DFT results

[TM] Na4SnSe4 in P-421c, (001) surface, 7.3 Å film: E_vac − E_VBM = 5.72 eV
[HSE12s] yttrium aluminum oxide Y4Al2O, film, in (100) orientation,, ~11 Å thick, indexed on the ordered crystal's axes, outermost Y replaced by Sc: calculated energy gap = 0.00 eV
[r2SCAN+rVV10] tetragonal NiAu4Cu5 intermetallic in P4/mmm, (101)-oriented surface, thickness t = 11.0 Å (remark: doubtful): electronic DOS in a window of about ±0.2 eV centered on the Fermi energy = 0.490 states/eV per atom
[HSE06 hybrid DFT] monoclinic scandium copper selenide ScCuSe2 in C2/m, (001)-oriented surface, thickness t = 11.7 Å: conduction band minimum below the vacuum level = 3.55 eV
[HISS] monoclinic Ti2Mo6CN3 in C2, neutral point defect V_N (next to 6 Mo), 36-atom supercell: electronic DOS in a window of about ±0.4 eV centered on the Fermi energy = 0.351 states/eV per atom
[vdW-DF3-opt1] trigonal Hf3Rh2NiGa3 intermetallic in P31m, neutral point defect Ga_Hf, 27-atom supercell: electronic DOS in a window of about ±0.4 eV centered on the Fermi energy = 0.507 states/eV per atom
[r2SCAN meta-GGA] Cu4Sn3Bi in Pmm2: a = 4.208 angstrom, unit cell dimension b = 5.042 angstrom, lattice constant c = 7.295 angstrom
[r2SCAN+rVV10] orthorhombic NiCu5Al6 intermetallic in Cmmm, (010)-oriented surface, thickness t = 12.3 Å (remark: doubtful: the k-mesh, or the interpolation on it, may be too coarse): work function = 4.68 eV
[DFT (PBEsol)] Ti4Co7Ge6 in Im-3m, Al substituting for Ge, 1 in 12: substitution energy E_sub = 0.18 eV
[PET-OMAD-S (machine-learned potential)] tetragonal calcium ruthenium rhodium carbide CaRuRhC2 in I-4m2: K0 = 126 GPa
[HSE12s] Y8IrZn2 in C2/m, (100) surface, 8.4 Å film: electronic DOS in a window of about ±0.2 eV centered on the Fermi energy = 0.944 states/eV per atom
[DFT (PBEsol)] Fe2P-type Pt2Ge in P-62m, point defect Mg_Ge (site 1 of 2), 16.7% Mg doping: electronic DOS in a window of about ±0.4 eV centered on the Fermi energy = 0.371 states/eV per atom